compound & symmetry & case & functional & remark & result & observed \\
\hline
Y2GeO5 & Pnma & 300 K & r²SCAN & - & κ_lat (a axis) 7.2 W/m·K; κ_lat (b axis) 12 W/m·K; κph ∥ c 6.9 W/m·K & - \\
MgScRhO4 & Imma & 600 K & r²SCAN & - & phononic part of the thermal conductivity 16 W/m·K; isotopically pure lattice thermal conductivity 16 W/m·K; lattice thermal conductivity at a grain size of 100 nm 8.9 W/m·K; lattice thermal diffusivity (D_lat) 4.7 mm²/s; CV 3.35 MJ/(m³ K); anharmonic phonon line width in % of frequency (heat-capacity-weighted average) 1.9 & - \\
Zn2GeS4 & I-42m & 600 K & r²SCAN & - & phononic part of the thermal conductivity 5.6 W/m·K; isotopically pure lattice thermal conductivity 5.7 W/m·K; lattice thermal conductivity at a grain size of 100 nm 3.2 W/m·K; lattice thermal diffusivity (D_lat) 3.0 mm²/s; CV 1.89 MJ/(m³ K); anharmonic phonon line width in % of frequency (heat-capacity-weighted average) 3.2 & - \\
double perovskite Ca2InTaO6 & - & 300 K & r²SCAN & - & phononic part of the thermal conductivity 5.0 W/m·K; isotopically pure lattice thermal conductivity 5.0 W/m·K; lattice thermal conductivity at a grain size of 100 nm 3.6 W/m·K; lattice thermal diffusivity (D_lat) 1.9 mm²/s; CV 2.64 MJ/(m³ K); anharmonic phonon line width in % of frequency (heat-capacity-weighted average) 2.4 & - \\
wurtzite AlAs & P6_3mc & 600 K & r²SCAN & - & phononic part of the thermal conductivity 34 W/m·K; isotopically pure lattice thermal conductivity 34 W/m·K; lattice thermal conductivity at a grain size of 100 nm 15 W/m·K; lattice thermal diffusivity (D_lat) 19 mm²/s; CV 1.75 MJ/(m³ K); anharmonic phonon line width in % of frequency (heat-capacity-weighted average) 0.80 & - \\
BaFe2Se3 & Pmc2_1 & 300 K & r2SCAN+rVV10 & - & phononic part of the thermal conductivity 0.58 W/m·K; isotopically pure lattice thermal conductivity 0.59 W/m·K; lattice thermal conductivity at a grain size of 100 nm 0.53 W/m·K; lattice thermal diffusivity (D_lat) 0.36 mm²/s; CV 1.59 MJ/(m³ K); anharmonic phonon line width in % of frequency (heat-capacity-weighted average) 4.1 & - \\
Mg2SiO4 & Cmc21 & at 600 K & r²SCAN & - & phononic part of the thermal conductivity 5.4 W/m·K; isotopically pure lattice thermal conductivity 5.4 W/m·K; lattice thermal conductivity at a grain size of 100 nm 4.8 W/m·K; lattice thermal diffusivity (D_lat) 1.3 mm²/s; CV 4.27 MJ/(m³ K); anharmonic phonon line width in % of frequency (heat-capacity-weighted average) 5.3 & - \\
CaY2Te4 & P2/m & 300 K & r2SCAN+rVV10 & - & phononic part of the thermal conductivity 3.7 W/m·K; isotopically pure lattice thermal conductivity 3.7 W/m·K; lattice thermal conductivity at a grain size of 100 nm 2.6 W/m·K; lattice thermal diffusivity (D_lat) 3.1 mm²/s; CV 1.18 MJ/(m³ K); anharmonic phonon line width in % of frequency (heat-capacity-weighted average) 1.2 & - \\
Na2HPO3 & P2_1/c & 300 K & r²SCAN & - & κ_lat (a axis) 1.9 W/m·K; κ_lat (b axis) 1.7 W/m·K; κph ∥ c 1.9 W/m·K & - \\
Sr2Sn3O8 & C2/m & at 600 K & r²SCAN & - & κ_lat (a axis) 3.6 W/m·K; κ_lat (b axis) 4.8 W/m·K; κph ∥ c 5.5 W/m·K & - \\
CuCdAlTe3 & Cm & at 300 K & r2SCAN+rVV10 & - & κ_lat (a axis) 5.0 W/m·K; κ_lat (b axis) 6.3 W/m·K; κph ∥ c 5.3 W/m·K & - \\
NaHoS2 & R-3m & 300 K & r²SCAN & - & κ_lat (a axis) 5.4 W/m·K; κ_lat (b axis) 5.4 W/m·K; κph ∥ c 2.2 W/m·K & - \\
Ce2N2Se & P-3m1 & 300 K & r²SCAN & - & phononic part of the thermal conductivity 13 W/m·K; isotopically pure lattice thermal conductivity 13 W/m·K; lattice thermal conductivity at a grain size of 100 nm 7.7 W/m·K; lattice thermal diffusivity (D_lat) 6.5 mm²/s; CV 1.93 MJ/(m³ K); anharmonic phonon line width in % of frequency (heat-capacity-weighted average) 1.3 & - \\
Sr2SiSe2S2 & P2_1/m & 300 K & r2SCAN+rVV10 & - & phononic part of the thermal conductivity 0.91 W/m·K; isotopically pure lattice thermal conductivity 0.92 W/m·K; lattice thermal conductivity at a grain size of 100 nm 0.75 W/m·K; lattice thermal diffusivity (D_lat) 0.62 mm²/s; CV 1.47 MJ/(m³ K); anharmonic phonon line width in % of frequency (heat-capacity-weighted average) 4.2 & - \\
Cr5Ge3 & I4/mcm & 300 K & r²SCAN & metallic, and in good metals electrons carry most of the heat; the lattice part leaves out scattering by electrons, so may be too high & κ_lat (a axis) 3.0 W/m·K; κ_lat (b axis) 3.0 W/m·K; κph ∥ c 2.0 W/m·K & - \\
Cs2Mn3Se4 & Ibam & 300 K & r2SCAN+rVV10 & - & phononic part of the thermal conductivity 1.5 W/m·K; isotopically pure lattice thermal conductivity 1.5 W/m·K; lattice thermal conductivity at a grain size of 100 nm 1.2 W/m·K; lattice thermal diffusivity (D_lat) 1.1 mm²/s; CV 1.38 MJ/(m³ K); anharmonic phonon line width in % of frequency (heat-capacity-weighted average) 1.4 & - \\
KZn4Sb3O12 & R3 & 300 K & r²SCAN & - & phononic part of the thermal conductivity 5.3 W/m·K; isotopically pure lattice thermal conductivity 5.3 W/m·K; lattice thermal conductivity at a grain size of 100 nm 3.0 W/m·K; lattice thermal diffusivity (D_lat) 2.1 mm²/s; CV 2.53 MJ/(m³ K); anharmonic phonon line width in % of frequency (heat-capacity-weighted average) 1.5 & - \\
B-type AlP3O9 & - & 300 K & r²SCAN & - & phononic part of the thermal conductivity 3.3 W/m·K; isotopically pure lattice thermal conductivity 3.3 W/m·K; lattice thermal conductivity at a grain size of 100 nm 2.5 W/m·K; lattice thermal diffusivity (D_lat) 1.9 mm²/s; CV 1.75 MJ/(m³ K); anharmonic phonon line width in % of frequency (heat-capacity-weighted average) 1.9 & - \\
GdY15O24 & C2 & at 300 K & r²SCAN & - & κ_lat (a axis) 11 W/m·K; κ_lat (b axis) 11 W/m·K; κph ∥ c 11 W/m·K & - \\
Ti7TaN8 & Fm-3m & 600 K & r²SCAN & metallic, and in good metals electrons carry most of the heat; by r2SCAN, their part is 35 W/(m K) at 300 K; the lattice part leaves out scattering by electrons, so may be too high & phononic part of the thermal conductivity 8.1 W/m·K; isotopically pure lattice thermal conductivity 8.3 W/m·K; lattice thermal conductivity at a grain size of 100 nm 5.7 W/m·K; lattice thermal diffusivity (D_lat) 2.0 mm²/s; CV 3.97 MJ/(m³ K); anharmonic phonon line width in % of frequency (heat-capacity-weighted average) 3.0 & - \\
inverse spinel CoGa2O4 & Imma & 300 K & r2SCAN+U & - & phononic part of the thermal conductivity 28 W/m·K; isotopically pure lattice thermal conductivity 28 W/m·K; lattice thermal conductivity at a grain size of 100 nm 12 W/m·K; lattice thermal diffusivity (D_lat) 9.2 mm²/s; CV 3.06 MJ/(m³ K); anharmonic phonon line width in % of frequency (heat-capacity-weighted average) 1.3 & CoGa2O4 (spinel, Fd-3m): thermal conductivity = 13.4 W/(m K) (single crystal, 298 K) \\
Bi2MgPdO6 & P21/c & at 600 K & r²SCAN & - & κ_lat (a axis) 2.3 W/m·K; κ_lat (b axis) 1.7 W/m·K; κph ∥ c 2.1 W/m·K & - \\
AgCr2S4 & Fd-3m & 600 K & r²SCAN & metallic, and in good metals electrons carry most of the heat; the lattice part leaves out scattering by electrons, so may be too high & phononic part of the thermal conductivity 3.4 W/m·K; isotopically pure lattice thermal conductivity 3.4 W/m·K; lattice thermal conductivity at a grain size of 100 nm 2.3 W/m·K; lattice thermal diffusivity (D_lat) 1.6 mm²/s; CV 2.16 MJ/(m³ K); anharmonic phonon line width in % of frequency (heat-capacity-weighted average) 2.3 & - \\
Ag2GeTeO6 & P-31c & 600 K & r²SCAN & - & phononic part of the thermal conductivity 1.3 W/m·K; isotopically pure lattice thermal conductivity 1.3 W/m·K; lattice thermal conductivity at a grain size of 100 nm 1.3 W/m·K; lattice thermal diffusivity (D_lat) 0.45 mm²/s; CV 2.99 MJ/(m³ K); anharmonic phonon line width in % of frequency (heat-capacity-weighted average) 7.0 & - \\